Within r²SCAN, La2CuZnAs2O2 in P-4m2 (at 300 K) is found to have a force from third-order IFCs as % of that from second-order IFCs at classical thermal displacements of 18, a % of heat-carrying phonon scattering from 4ph processes of 13 and a coherence contribution to lattice thermal conductivity in percent of 2.
CaAl2P2 in P63/mmc (at 300 K) was studied in r²SCAN, where its force from third-order IFCs as % of that from second-order IFCs at classical thermal displacements equals 17, its % of heat-carrying phonon scattering from 4ph processes equals 7 and its coherence contribution to lattice thermal conductivity in percent equals 1.
Zn2GaSbO6 in #146 (evaluated at temperature T = 600 K) was studied in r²SCAN, where its force from third-order IFCs as % of that from second-order IFCs at classical thermal displacements equals 21, its % of heat-carrying phonon scattering from 4ph processes equals 18 and its coherence contribution to lattice thermal conductivity in percent equals 21.
Within r²SCAN, Be2TeSe in #115 (evaluated at temperature T = 600 K) is found to have a force from third-order IFCs as % of that from second-order IFCs at classical thermal displacements of 23, a % of heat-carrying phonon scattering from 4ph processes of 15 and a coherence contribution to lattice thermal conductivity in percent of 0.00.
Within r²SCAN, zinc selenite in #62 (evaluated at temperature T = 300 K) is found to have a force from third-order IFCs as % of that from second-order IFCs at classical thermal displacements of 14, a % of heat-carrying phonon scattering from 4ph processes of 13 and a coherence contribution to lattice thermal conductivity in percent of 22.
Within r²SCAN, La2Si3O9 in #176 (evaluated at temperature T = 600 K) is found to have a force from third-order IFCs as % of that from second-order IFCs at classical thermal displacements of 19, a % of heat-carrying phonon scattering from 4ph processes of 23 and a coherence contribution to lattice thermal conductivity in percent of 31.
Within r2SCAN+rVV10, BaSrMgS3 in #62 (evaluated at temperature T = 600 K) is found to have a force from third-order IFCs as % of that from second-order IFCs at classical thermal displacements of 26, a % of heat-carrying phonon scattering from 4ph processes of 11 and a coherence contribution to lattice thermal conductivity in percent of 18.
Within r²SCAN, magnesium sulfide in #160 (evaluated at temperature T = 300 K) is found to have a force from third-order IFCs as % of that from second-order IFCs at classical thermal displacements of 20, a % of heat-carrying phonon scattering from 4ph processes of 13 and a coherence contribution to lattice thermal conductivity in percent of 2.
Within r²SCAN, CaGaO(BO3) in Ccc2 (at 600 K) is found to have a force from third-order IFCs as % of that from second-order IFCs at classical thermal displacements of 20, a % of heat-carrying phonon scattering from 4ph processes of 25 and a coherence contribution to lattice thermal conductivity in percent of 34.
ZnIn2GeN4 in #121 (evaluated at temperature T = 300 K) was studied in r²SCAN, where its force from third-order IFCs as % of that from second-order IFCs at classical thermal displacements equals 15, its % of heat-carrying phonon scattering from 4ph processes equals 4 and its coherence contribution to lattice thermal conductivity in percent equals 0.00.
Within r2SCAN+rVV10, Cs2Au2SnS4 in Fddd (at 300 K) is found to have a force from third-order IFCs as % of that from second-order IFCs at classical thermal displacements of 22, a % of heat-carrying phonon scattering from 4ph processes of 14 and a coherence contribution to lattice thermal conductivity in percent of 13.
Sn2GeSi in I-42d (at 600 K) was studied in r²SCAN, where its force from third-order IFCs as % of that from second-order IFCs at classical thermal displacements equals 22, its % of heat-carrying phonon scattering from 4ph processes equals 35 and its coherence contribution to lattice thermal conductivity in percent equals 1.
SiAs4Se8 in #216 (evaluated at temperature T = 300 K) was studied in r2SCAN+rVV10, where its force from third-order IFCs as % of that from second-order IFCs at classical thermal displacements equals 18, its % of heat-carrying phonon scattering from 4ph processes equals 11 and its coherence contribution to lattice thermal conductivity in percent equals 23.
cesium uranate in #139 (evaluated at temperature T = 600 K) was studied in r²SCAN, where its force from third-order IFCs as % of that from second-order IFCs at classical thermal displacements equals 25, its % of heat-carrying phonon scattering from 4ph processes equals 19 and its coherence contribution to lattice thermal conductivity in percent equals 12.
Within r²SCAN, rock salt hafnium nitride (evaluated at temperature T = 600 K) is found to have a force from third-order IFCs as % of that from second-order IFCs at classical thermal displacements of 19, a % of heat-carrying phonon scattering from 4ph processes of 55 and a coherence contribution to lattice thermal conductivity in percent of 0.00.
ScAgPo2 in #164 (evaluated at temperature T = 300 K) was studied in r2SCAN+rVV10, where its force from third-order IFCs as % of that from second-order IFCs at classical thermal displacements equals 24, its % of heat-carrying phonon scattering from 4ph processes equals 21 and its coherence contribution to lattice thermal conductivity in percent equals 13.